DFT results

compound, space group, system, theory, longest As bond length in the first coordination shell [Å], out-of-plane strain normal to (010) [%]
monoclinic Al3As6BGa2, "Cm, monoclinic", +2.4% equibiaxial strain in (010), r²SCAN, 2.603, -1.145